Formula, System, Method, Remark, Y-O bond length (min) [Å], Distance from Y to its farthest bonded O neighbor [Å], Shortest Y–C bond length to the adsorbate [Å], Y-C bond length to adsorbate (max) [Å]
"Y2O3(111) (bixbyite, hydroxylated, bridging OH: 3.1 nm⁻²)", "surface Y atom (bonded to 5 O, and to 2 C of the adsorbate; 1.6 Å below the adsorbate-free surface's top heavy atom) beside the adsorbed product of the step OH* + aniline → NHPh* + H2O, coverage 0.52 × 10¹⁴ cm⁻²", r²SCAN+rVV10, the product may have lower forms, 2.24, 2.29, 2.84, 3.06